Formula & Symmetry & Case & Method & Remark & Formation energy [eV] \\
\hline
MgLu2TiO6 & P21/c & neutral Ti vacancy, 40-atom cell, from the pure elements & PET-OMat-S (machine-learned potential) & - & 14.73 \\
GeSeSnTe & R3m & neutral Te$_{Se}$ defect, 28-site supercell, all Δμ = 0 relative to the elemental phases & optB88-vdW & doubtful: it includes the strain energy of another functional's geometry & 0.58 \\
Rb3OI & P63/mmc & neutral Rb vacancy, 30-atom cell, from the pure elements & LAK & doubtful: it includes the strain energy of another functional's geometry & 1.96 \\
Al$_{6}$CoGe$_{2}$ & P31m & neutral Vac$_{Al}$ defect (10-fold site), 27-site supercell, all Δμ = 0 relative to the elemental phases & vdW-DF2 & doubtful: it includes the strain energy of another functional's geometry & 0.20 \\
CoPdAs6 & C2/m & neutral Pd vacancy, 32-atom cell, from the pure elements & PBEsol & - & 2.24 \\
Al$_{3}$As$_{5}$Ga$_{3}$N & Pm & neutral N$_{Ga}$ defect (site 1 of 3), 24-site supercell, all Δμ = 0 relative to the elemental phases & PBEsol & - & 3.53 \\
Se$_{3}$V$_{2}$ & - & neutral Va$_{Se}$ defect (site 3 of 3) in a sheet, vanadium-rich, 30 atoms/cell & MACE-MPA-0 (machine-learned potential) & doubtful & 0.38 \\
La$_{5}$Pb$_{3}$Zn & P6$_{3}$/mcm & neutral La$_{Zn}$ defect, 36-site supercell, all Δμ = 0 relative to the elemental phases & PBEsol & - & 0.55 \\
Bi$_{2}$STe$_{2}$ & P$\bar{1}$ & neutral Vac$_{S}$ defect, 30-site supercell, all Δμ = 0 relative to the elemental phases & MACE-MPA-0 (machine-learned potential) & - & 0.78 \\
CsSe$_{3}$V & C222$_{1}$ & neutral Va$_{Cs}$ defect, 40-site supercell, all Δμ = 0 relative to the elemental phases & r2SCAN+D3(BJ) & doubtful: it includes the strain energy of another functional's geometry & 3.90 \\
Cu$_{6}$MgZn$_{6}$ & P6/mmm & neutral Mg$_{Zn}$ defect (15-fold site), 39-site supercell, all Δμ = 0 relative to the elemental phases & LDA & doubtful: it includes the strain energy of another functional's geometry & -0.25 \\
Na2PbMnBr6 & R3 & neutral Br vacancy (site 1 of 2), 30-atom cell, from the pure elements & r2SCAN+rVV10 & doubtful: it includes the strain energy of another functional's geometry & 3.72 \\